First-principles data

Q: What does transition-state theory on optB88-vdW//r2SCAN+rVV10 give for acetylacetone (enol) adsorbed on amorphous SiO<sub>2</sub> with 4.1×10¹⁴ OH/cm² (in-plane cell area 1.45 nm²) (remark: not checked against measurements; one patch of a glass that a learned potential made; the slab has a lower form)?
A: The Arrhenius activation energy of molecular desorption (250 °C) is 1.23 eV, the log10 of the rate constant of molecular desorption in s⁻¹ (150 °C) is 3.5, the log10 of the rate constant of molecular desorption in s⁻¹ (250 °C) is 6.3, the log10 of the rate constant of molecular desorption in s⁻¹ (350 °C) is 8.2 and the log10 of the rate constant of molecular desorption in s⁻¹ (450 °C) is 9.5.